Q: What does r2SCAN+rVV10 give for the reaction O-H* + CoCp2 → O-Co(C5H5)* + CpH (CoCp2 = bis(cyclopentadienyl)cobalt) on model native oxide of Cu: Cu<sub>2</sub>O(100), bridging OH coverage 5.6 per nm² (1.43 nm² supercell) (remark: its electronic state is in doubt)?
A: The Co-O distance of the bond formed in the reaction, in the product geometry is 1.84 angstrom.